r2SCAN gives V3Ni4P4 (Pm, no. 6) a D(EF) of 0.33 per eV per atom. r2SCAN gives Ca3Au14Bi (P3m1, no. 156) a D(EF) of 0.26 per eV per atom. r2SCAN+rVV10 predicts that Rb4Sc3UTe8 (R-3m, no. 166) has an in-plane electron effective mass m*ab of 0.55 mₑ and an electron m* (∥ c) of 1.1 mₑ. r2SCAN predicts that Sr2Pd4ZnIn3 (P-4m2, no. 115) has an average QTAIM atomic volume of Sr of 19.8 Å3, an average QTAIM atomic volume of Pd of 25.4 Å3, an average QTAIM atomic volume of Zn of 18.3 Å3 and an average QTAIM atomic volume of In of 22.5 Å3.